Simulation summary

Formula, Symmetry, Case, Method, Remark, Highest Γ-point phonon frequency [1/cm]
Ti₄MoCu₃, "P4/mmm, #123", -, r²SCAN, without LO-TO splitting, 276
LiHg₂BSe₄, "I-4, #82", +3% biaxial strain in the (001) plane, r²SCAN, without LO-TO splitting, 539